Mg2Y3 (space group P4/mmm, No. 123) by optPBE-vdW => volume per atom 28.4 A^3/atom
C20H10Br8O4 (space group P-1, No. 2) by rVV10 (remark: doubtful) => m_e* 2.19 m_0
AsCu3 (space group Pm-3m, No. 221) by rev-vdW-DF2 (remark: doubtful) => Fermi-surface average of v_F 9.109 10⁵ m/s
Cs2ZnSi (space group Cmcm, No. 63), -1% biaxial strain in the (001) plane by DFT-LDA => harmonic average of the effective mass of holes over crystal directions 0.632 m_0
Mg2SnS4 (space group P-3m1) by r2SCAN meta-GGA => second-order elastic constant C13 29.52 GPa, second-order elastic constant C33 139.8 GPa, second-order elastic constant C44 23.01 GPa, Poisson's ratio (Voigt–Reuss–Hill average) 0.293, polycrystalline longitudinal sound velocity 5.277 km/s, isotropic aggregate V_S 2.854 km/s
CuNbO3 (space group P21/c, No. 14), +1.6% biaxial strain in the (100) plane, other dimensions held by HSE06 hybrid DFT => onset energy of strong light absorption (abs. coeff. 10/μm) 2.315 eV, reflectance (589 nm) 28.43 %, n(589 nm) 3.282, optical constant k at λ = 589 nm 0.093, n(193 nm) 2.543, optical constant k at λ = 193 nm 1.206
Cu2CdGeSe2Te2 (space group Fmm2, No. 42), -2.4% uniaxial strain along [100], other dimensions held by r2SCAN meta-GGA => mean distance to the closest neighbouring atom 2.479 Å, min. Te–1NN distance 2.537 Å, longest Te–neighbour distance in the first coordination sphere 2.795 Å
Cu2MnSiSSe3 (space group Cm, No. 8) by LC-ωPBE => reflectance (589 nm) 12.59 %, n(589 nm) 2.100, optical constant k at λ = 589 nm 0.000, n(193 nm) 2.510, optical constant k at λ = 193 nm 0.000
W2Ru5Pt (space group Amm2, No. 38) by HSE12 => calculated band gap 0.00 eV
Ru3Mo4 (space group I4/mmm, No. 139), on the lattice of W3Mo4 by MACE-MPA-0 (machine-learned potential) => second-order elastic constant C11 130.6 GPa, second-order elastic constant C12 173.2 GPa, second-order elastic constant C13 148.9 GPa, second-order elastic constant C33 163.4 GPa, second-order elastic constant C44 -48.02 GPa
Al8N4AsP3 (space group Cm, No. 8), +2.25% uniaxial strain along [010] by OFR2 => E(ε) − E(0) 4.523 meV atom⁻¹, uniaxial stress (tension positive) 4.153 GPa
YNiAu4 (space group F-43m, No. 216) by HSE06 hybrid DFT (remark: without LO-TO splitting) => highest optical phonon frequency at Γ 242 cm^-1
Sr4Li3AgTe4F4 (space group I-42m, No. 121), -1% uniaxial strain along [110] by r2SCAN meta-GGA (remark: doubtful) => harmonic average of the effective mass of holes over crystal directions 0.601 m_0
La2Lu2Ge2O (space group I4/mmm, No. 139) by DFT (PBEsol) => second-order elastic constant C33 150.1 GPa, second-order elastic constant C44 30.93 GPa, Poisson's ratio (Voigt–Reuss–Hill average) 0.264, polycrystalline longitudinal sound velocity 4.194 km/s, isotropic aggregate V_S 2.374 km/s, Θ_D (elastic) 278.0 K
HfCo3 (space group Pm-3m, No. 221) by DFT (PBEsol) => net magnetic moment μ 0.67 μ_B/atom [measured: HfCo3 (C15, Fd-3m): saturation moment per atom = 0.09 μB]
ordered Hf0.5Zr0.5SnO4 (space group Pm, No. 6) by DFT (PBEsol) => ΔE_f -2.61 eV per atom